First-principles data

fluorine-functionalized amorphous Al₂O₃ at a coverage of 7.2 F/nm², tricarbonyl(2,3-dimethylbutadiene)ruthenium adsorbed, 1.11 nm² cell / transition-state theory on rev-vdW-DF2//r²SCAN+rVV10 (remark: not checked against measurements; one patch of a glass that a learned potential made; the slab has a lower form) / Arrhenius activation energy for molecular desorption (250 °C): 0.95 eV / log10(k_des/s⁻¹) for molecular desorption at 150 °C: 7.2 / log10(k_des/s⁻¹) for molecular desorption at 250 °C: 9.4 / log10(k_des/s⁻¹) for molecular desorption at 350 °C: 10.9 / log10(k_des/s⁻¹) for molecular desorption at 450 °C: 11.9
clean (111) surface of platinum, MoCl5 adsorbed on a full inhibitor layer of butylphosphonic acid (bound by BuPO3H2 → PC4H10O3* + ½ H2; 4.8 per nm²), less one molecule per cell,, 1.67 nm² cell / transition-state theory on rev-vdW-DF2//r²SCAN+rVV10 (remark: not checked against measurements; the reference layer relaxed to a lower form; with estimated vibrations) / Arrhenius activation energy for molecular desorption (400 °C): 1.28 eV / log10(k_des/s⁻¹) for molecular desorption at 250 °C: 5.8 / log10(k_des/s⁻¹) for molecular desorption at 400 °C: 8.6 / log10(k_des/s⁻¹) for molecular desorption at 550 °C: 10.3
Si0.5Ge0.5(100), with OH on each dimer's Si and H on its Ge, on alternate sides of the row, bis(ethylcyclopentadienyl)ruthenium adsorbed, 1.22 nm² cell / transition-state theory on HSE06-D3(BJ)//r²SCAN+rVV10 (remark: not checked against measurements; one random arrangement of the alloy) / Arrhenius activation energy for molecular desorption (250 °C): 0.96 eV / log10(k_des/s⁻¹) for molecular desorption at 150 °C: 6.0 / log10(k_des/s⁻¹) for molecular desorption at 250 °C: 8.2 / log10(k_des/s⁻¹) for molecular desorption at 350 °C: 9.7 / log10(k_des/s⁻¹) for molecular desorption at 450 °C: 10.7
adsorbate-free amorphous HfO₂, tricarbonyl(trimethylenemethane)ruthenium adsorbed on a full inhibitor layer of aniline (bound by aniline → C6H6N* + H*; 1.7 per nm²), 1.19 nm² cell / transition-state theory on HSE06-D3(BJ)//r²SCAN+rVV10 (remark: not checked against measurements; one patch of a glass that a learned potential made; with estimated vibrations) / Arrhenius activation energy for molecular desorption (250 °C): 0.79 eV / log10(k_des/s⁻¹) for molecular desorption at 150 °C: 8.1 / log10(k_des/s⁻¹) for molecular desorption at 250 °C: 9.9 / log10(k_des/s⁻¹) for molecular desorption at 350 °C: 11.1
amorphous WO3 with 4.1 OH per nm² (a model of tungsten's native oxide), carrying the product of O-H* + Ru(dmpd)2 → O-Ru(dmpd)* + Hdmpd, H2 adsorbed, 1.46 nm² cell / transition-state theory on optB88-vdW//r²SCAN+rVV10 (remark: not checked against measurements; one patch of a glass that a learned potential made; the precursor's own reaction is doubtful) / Arrhenius activation energy for molecular desorption (250 °C): 0.30 eV / log10(k_des/s⁻¹) for molecular desorption at 150 °C: 12.0 / log10(k_des/s⁻¹) for molecular desorption at 250 °C: 12.7
TiN(111), with a full layer of NH in the places of the next N, MoF6 adsorbed, 0.93 nm² cell / transition-state theory on rev-vdW-DF2//r²SCAN+rVV10 (remark: not checked against measurements; crowded by its periodic images; the adsorbed molecule is an ion) / Arrhenius activation energy for molecular desorption (250 °C): 1.53 eV / log10(k_des/s⁻¹) for molecular desorption at 150 °C: -3.2 / log10(k_des/s⁻¹) for molecular desorption at 250 °C: 0.3 / log10(k_des/s⁻¹) for molecular desorption at 350 °C: 2.6 / log10(k_des/s⁻¹) for molecular desorption at 450 °C: 4.3
bare Ru(0001), bis(ethylcyclopentadienyl)ruthenium adsorbed on a full inhibitor layer of phenol (bound by phenol → C6H5O* + ½ H2; 2.5 per nm²), 1.57 nm² cell / transition-state theory on rev-vdW-DF2//r²SCAN+rVV10 (remark: not checked against measurements; with estimated vibrations) / Arrhenius activation energy for molecular desorption (250 °C): 0.72 eV / log10(k_des/s⁻¹) for molecular desorption at 150 °C: 9.7 / log10(k_des/s⁻¹) for molecular desorption at 250 °C: 11.3 / log10(k_des/s⁻¹) for molecular desorption at 350 °C: 12.4
clean (111) surface of copper, HfCl4 adsorbed on a full inhibitor layer of 1,3-diisopropylimidazol-2-ylidene (bound by IiPr → IiPr*; 1.3 per nm²), 1.48 nm² cell / transition-state theory on optB88-vdW//r²SCAN+rVV10 (remark: not checked against measurements; it binds more strongly between the inhibitors; rates may be too high at low temperature; with estimated vibrations) / Arrhenius activation energy for molecular desorption (250 °C): 0.56 eV / log10(k_des/s⁻¹) for molecular desorption at 150 °C: 9.7 / log10(k_des/s⁻¹) for molecular desorption at 250 °C: 11.0 / log10(k_des/s⁻¹) for molecular desorption at 350 °C: 11.9
bare Ir(111), tetrakis(dimethylamido)hafnium adsorbed on a full inhibitor layer of (dimethylamino)trimethylsilane (bound by SiMe3(NMe2) → SiC5H14N* + ½ H2; 1.9 per nm²), less one molecule per cell,, 1.59 nm² cell / transition-state theory on r²SCAN+rVV10 (remark: not checked against measurements; with estimated vibrations) / Arrhenius activation energy for molecular desorption (250 °C): 3.07 eV / log10 of the pre-exponential factor for molecular desorption in s⁻¹ at 250 °C: 24.5 / log10(k_des/s⁻¹) for molecular desorption at 150 °C: -12.1 / log10(k_des/s⁻¹) for molecular desorption at 250 °C: -5.1 / log10(k_des/s⁻¹) for molecular desorption at 350 °C: -0.4
clean β-Mo₂N-type tetragonal W₂N(001), bis(ethylcyclopentadienyl)ruthenium adsorbed, 1.46 nm² cell / transition-state theory on optB88-vdW//r²SCAN+rVV10 (remark: not checked against measurements; crowded by its periodic images; its electronic state is in doubt; the adsorbed molecule has a nearly broken bond; the slab has a lower form) / Arrhenius activation energy for molecular desorption (250 °C): 3.79 eV / log10(k_des/s⁻¹) for molecular desorption at 150 °C: -25.5 / log10(k_des/s⁻¹) for molecular desorption at 250 °C: -16.8 / log10(k_des/s⁻¹) for molecular desorption at 350 °C: -11.0 / log10(k_des/s⁻¹) for molecular desorption at 450 °C: -6.8
amorphous InGaZnO₄ film surface with an areal OH density of 6.9/nm², tetrakis(tert-butoxo)hafnium adsorbed, 2.33 nm² cell / transition-state theory on ωB97M-V//r²SCAN+rVV10 (remark: not checked against measurements; includes a rearrangement of the surface; one patch of a glass that a learned potential made; the adsorbed molecule has a nearly broken bond; the slab has a lower form) / Arrhenius activation energy for molecular desorption (250 °C): 2.77 eV / log10(k_des/s⁻¹) for molecular desorption at 150 °C: -10.4 / log10(k_des/s⁻¹) for molecular desorption at 250 °C: -4.1 / log10(k_des/s⁻¹) for molecular desorption at 350 °C: 0.2 / log10(k_des/s⁻¹) for molecular desorption at 450 °C: 3.3
AlN(0001), with NH2 on three in four of the top Al atoms and NH3 on the rest, carrying the product of N-H* + Ru(EtCp)(dmpd) → N-Ru(EtCp)* + Hdmpd, H2 adsorbed, 1.00 nm² cell / transition-state theory on r²SCAN+rVV10 (remark: not checked against measurements; the polar slab has an unscreened field; the precursor's own reaction is doubtful) / Arrhenius activation energy for molecular desorption (250 °C): 0.04 eV / log10 of the pre-exponential factor for molecular desorption in s⁻¹ at 250 °C: 12.0 / log10(k_des/s⁻¹) for molecular desorption at 150 °C: 11.5 / log10(k_des/s⁻¹) for molecular desorption at 250 °C: 11.6 / log10(k_des/s⁻¹) for molecular desorption at 350 °C: 11.7 / log10(k_des/s⁻¹) for molecular desorption at 450 °C: 11.7